third saddle point along the reaction path for In–As bond rupture by HF in water-solvated In(OH)2(H2O)-AsH2 (cluster model for InAs), 2 further explicit waters, etchant at 1 mol/L, a path on which the metal first binds the new group; at this point: In-As breaks | ωB97M-V/SMD//B3LYP-D4 | WBI of the In–As bond to the leaving group 0.11 | central In atomic charge (IAO) 1.59 e | IAO charge q(As) of the leaving atom 0.15 e